Calculations on Zr2LaNaO6 (Cm) with DFT-PBEsol yield a minimum pair distance r_min around Zr sites of 2.024 Å. Calculations on Zr2N2O (P21/m) (started as P21/m) with DFT-PBE yield a minimum pair distance r_min around Zr sites of 2.020 Å.